Calculated properties

| Compound | Functional | Remark | Result |
|---|---|---|---|
| CaCd on amorphous HfO2 | r2SCAN with HSE06 band edges | a learned potential made the glass; doubtful | p-type barrier height 4.60 eV |
| cubic Cu3Au(111)/hexagonal Ti2AlC(0001) junction | r2SCAN+rVV10 | - | work of separation W_sep 4.13 J m-2; shortest nearest-neighbor distance across the interface 2.55 angstrom; contact potential across the interface 0.171 eV |
| hexagonal lanthanum fluoride selenide (10-10)/anti-bixbyite magnesium phosphide (100) | r2SCAN+rVV10 with HSE06 band edges | - | valence band offset of LaSeF with respect to Mg3P2 -1.42 eV; conduction band offset of LaSeF with respect to Mg3P2 -1.20 eV |
| Mo(110) on BeO(10−10) (wurtzite structure) | r2SCAN+rVV10 with HSE06 band edges | - | n-type barrier height 5.09 eV |
| rhombohedral indium monoselenide (0001)/rhombohedral NaHoS2(0001) | r2SCAN+rVV10 with HSE06 band edges | 4f levels left out | valence band offset of InSe with respect to NaHoS2 -1.18 eV; conduction band offset of InSe with respect to NaHoS2 -3.16 eV |
| cubic TiRu(100)/cubic lanthanum monoselenide (100) junction | r2SCAN+rVV10 | - | work of separation W_sep 2.55 J m-2; shortest nearest-neighbor distance across the interface 2.75 angstrom; contact potential across the interface 1.57 eV |
| monoclinic magnesium tungstate (010)/cubic yttrium nitride (100) junction | r2SCAN+rVV10 | - | work of separation W_sep 1.14 J m-2; shortest nearest-neighbor distance across the interface 2.32 angstrom; potential step due to the interface dipole 0.545 eV |
| Cmcm ZrSi(010) on Fm-3m LuS(100) | r2SCAN+rVV10 | - | work of separation W_sep 2.10 J m-2; shortest nearest-neighbor distance across the interface 2.65 angstrom; contact potential across the interface 2.20 eV |